Computed values

Q: What does HSE06 hybrid DFT give for a substitutional Sc atom in cubic diamond (carbon) (in the q = +1 charge state) (remark: rough, as its electronic state depends on the k-points)?
A: The Sc–C distance to the 2 nearest C neighbors is 1.82 Å, the radial force constant k<sub>r</sub> between Sc and each of its 2 nearest C neighbours is 26.3 eV/Å², the d(Sc–C) for the 3rd–4th nearest C atoms is 1.99 Å and the Sc–C stretching force constant for the 3rd to 4th nearest C atoms is 20.1 eV/Å².